Formula; Symmetry; Theory; Remark; Result
Ga2Pt3Sr; P6/mmm; PBEsol; without LO-TO splitting; top zone-centre optical mode 243 cm-1
SrMg4S2O3; Cm; r²SCAN; doubtful; orientationally averaged effective hole mass (harmonic average) 0.963 m0
CrTaSiC3; P3m1; PBEsol; -; ΔE_f 0.19 eV/atom
Sr2AsPS6; R3; r2SCAN+D3(BJ); -; atomic volume 25.3 Å^3/atom